Simulation summary

formula, space group, case, method, result
ordered CdS₀.₂Te₀.₈, No. 160, "+1.6% [11-20] uniaxial strain, lateral dimensions fixed", PBEsol, elastic strain energy 1.346 meV/atom; σ_uniaxial (tensile > 0) 1.033 GPa
thortveitite-type Mg₂As₂O₇, -, "under biaxial strain of +3% in the (010) plane, other dimensions fixed", PBEsol, elastic strain energy 15.23 meV/atom; average in-plane stress (tensile positive) 6.346 GPa